According to r2SCAN+rVV10, the reaction Si-C + HBr → Si-Br + H-C of one molecule with one Si-C bond in amorphous hydrogenated silicon carbonitride (a-SiCN:H) containing 39 at.% hydrogen (Si$_{36}$N$_{22}$C$_{28}$H$_{54}$ model) (scissile bond of 1.92 Å chosen to give a low-energy transition structure, attacked Si center bearing 2 N and 2 C, departing C bearing 1 H and 3 Si, angled 93°, 102° and 146° from that bond) (remark: the glass is a bond-switching model) has a zero-point contribution to the precursor-state energy (referenced to the gas-phase molecule and pristine glass) of 0.04 eV and a zero-point contribution to the energy of reaction (referenced to the isolated molecule and pristine glass) of 0.18 eV. At the r2SCAN+rVV10 level, the reaction Si-CH3 + CH3OH → Si-OCH3 + CH4 of one molecule with one Si-CH3 bond in organosilicate glass (SiCOH) with two methyl groups to three Si (modelled as Si27C18O45H54) (at one 1.84 Å bond picked for a low transition state and for a low product, with the attacked Si bonded to 3 O and 1 C, and the leaving C to 3 H and 1 Si at angles of 109°, 112° and 112° to the bond) (remark: the glass is a bond-switching model) shows a zero-point contribution to the precursor-state energy (referenced to the gas-phase molecule and pristine glass) of 0.05 eV, a zero-point energy correction to the transition-state energy relative to the free gas and the empty glass of -0.07 eV and a reaction zero-point correction ΔZPE (vs. free gas and empty glass, by-product outgassed) of -0.01 eV.